Q: What does r2SCAN+rVV10 give for cubic CdSe(100) covered by SnO(001)?
A: The ideal work of separation (W_sep) is 0.27 J/m^2, the shortest interatomic distance across the interface is 3.07 Å and the interfacial dipole energy is -0.84 eV.

Q: What does r2SCAN+rVV10 give for R-3m RbPrSe2(10-14) on P63/mmc MoTe2(0001)?
A: The ideal work of separation (W_sep) is 0.33 J/m^2, the shortest interatomic distance across the interface is 3.72 Å and the interfacial dipole energy is -0.24 eV.

Task: estimate the r2SCAN+rVV10 result for Cmcm YGe3(001) on Fd-3m Ge(111) (remark: this method failed a lab check: work of separation).
Answer: ideal work of separation (W_sep) 2.09 J/m^2

Task: estimate the r2SCAN+rVV10 result for SrMg2As2(0001) covered by Cu2SiS3(010).
Answer: ideal work of separation (W_sep) 0.87 J/m^2, shortest interatomic distance across the interface 2.37 Å and interfacial dipole energy 1.95 eV

Task: estimate the r2SCAN+rVV10 result for SrTa2O6(101) covered by Cr2AlC(0001) (remark: this method failed a lab check: work of separation).
Answer: ideal work of separation (W_sep) 0.70 J/m^2

Task: estimate the r2SCAN+rVV10 result for Sr2NI(0001) covered by hexagonal MoS2(0001).
Answer: ideal work of separation (W_sep) 0.18 J/m^2, shortest interatomic distance across the interface 3.72 Å and interfacial dipole energy 0.15 eV

Q: What does r2SCAN+rVV10 give for Si(110) covered by LaScO3(100)?
A: The ideal work of separation (W_sep) is 1.84 J/m^2, the shortest interatomic distance across the interface is 1.73 Å and the interfacial dipole energy is -1.87 eV.

Task: estimate the r2SCAN+rVV10 result for Pna21 BiInO3(110) on Fm-3m SrO(100).
Answer: ideal work of separation (W_sep) 0.75 J/m^2, shortest interatomic distance across the interface 2.19 Å and interfacial dipole energy 1.07 eV

Q: What does r2SCAN+rVV10 give for Ca2SnO4(010) covered by BaZnO2(10-10)?
A: The ideal work of separation (W_sep) is 2.34 J/m^2, the shortest interatomic distance across the interface is 2.00 Å and the interfacial dipole energy is -1.59 eV.

Q: What does r2SCAN+rVV10 give for Fm-3m Ir(110) on P213 RuSi(110) (remark: this method failed a lab check: work of separation)?
A: The ideal work of separation (W_sep) is 5.34 J/m^2.

Task: estimate the r2SCAN+rVV10 result for ZrOS(110) covered by MgSe(100).
Answer: ideal work of separation (W_sep) 0.86 J/m^2, shortest interatomic distance across the interface 2.00 Å and interfacial dipole energy -0.36 eV

Q: What does r2SCAN+rVV10 give for PmPo(100) covered by PaAs2(001)?
A: The ideal work of separation (W_sep) is 0.99 J/m^2, the shortest interatomic distance across the interface is 2.87 Å and the work function of PaAs2 minus that of PmPo is 1.34 eV.